GGA-PBEsol predicts that Si (remark: doubtful: it includes the strain energy of another functional's geometry) has an energy relative to the lonsdaleite structure of -9.75 meV/atom.
GFN1-xTB (tight binding) predicts that Ge (space group P43212) has an energy relative to the lonsdaleite structure of 144.0 meV/atom.